According to DFT-r2SCAN, the Ag_i defect in GaAl3P4 [P-43m, no. 215] (chemically ordered alloy) has a distance from the Ag atom to its nearest neighbour, P (charge -1) of 2.33 Å. At the DD-RSH-CAM level, Ag on Al's site in zinc-blende AlP [F-43m] shows a distance from the Ag atom to its nearest neighbour, P (charge +1) of 2.52 Å, a displacement of the Ag atom from the lattice site (charge +1) of 0.01 Å, a distance from the Ag atom to its nearest neighbour, P (charge 0) of 2.45 Å, a displacement of the Ag atom from the lattice site (charge 0) of 0.09 Å, a distance from the Ag atom to its nearest neighbour, P (charge -1) of 2.45 Å and a displacement of the Ag atom from the lattice site (charge -1) of 0.04 Å.